First-principles data

When the reaction AsH3(g) → AsH2* + H* (dissociative adsorption) at the two atoms of one dimer (bare Si and bare Si) on Si(001)-(2×1):H surface, apart from the reacting sites (surface supercell of 2.36 nm²) is calculated with r2SCAN+rVV10, the product-state bond length of the newly formed As–Si bond is 2.38 angstrom and the product-state bond length of the newly formed H–Si bond is 1.49 angstrom.